Calculated properties

Ca-substituted wurtzite ZnO (8.33% cation-site substitution), fully relaxed Zn<sub>44</sub>Ca<sub>4</sub>O<sub>48</sub> supercell, one special quasi-random structure
functional: r2SCAN+rVV10
remark: not checked against measurements
a-axis lattice constant: 3.271 Å
unit-cell edge c: 5.207 Å

h-BN-like ZnO with 8.33% Cd substitution on the cation sublattice, layers constrained to be planar, fully relaxed Zn<sub>44</sub>Cd<sub>4</sub>O<sub>48</sub> supercell, one special quasi-random structure
functional: r2SCAN
remark: not checked against measurements
a-axis lattice constant: 3.451 Å
unit-cell edge c: 4.510 Å